First-principles data

According to PBEsol on HSE06 geometries, Mg on Si's site next to N on O's site in alpha-quartz SiO2 in P3221 (charge +1, spin 1, about C1 symmetry, nucleus: O with 2 Si at 1.60 to 1.64 Å, 2.82 Å from the atom with the most spin) has an isotropic ¹⁷O hyperfine coupling a of -4.56 MHz, an axial ¹⁷O hyperfine coupling b (A∥ = a + 2b) of -0.90 MHz, a quadrupole coupling eQVzz/h of ¹⁷O of -5.86 MHz and a net spin on the atom (in its Voronoi cell) of 0.012 electrons.

At the r2SCAN on HSE06 geometries level, a Ru_Hf center in m-hafnium oxide (charge +2, spin 1, about C1 symmetry, nucleus: O with 1 Ru at 2.03 Å and 3 Hf at 2.22 to 2.35 Å, 2.03 Å from the atom with the most spin) (remark: in a test radical the isotropic part was over 25% off the all-electron value) shows an isotropic ¹⁷O hyperfine coupling a of -8.04 MHz and an axial ¹⁷O hyperfine coupling b (A∥ = a + 2b) of 5.12 MHz.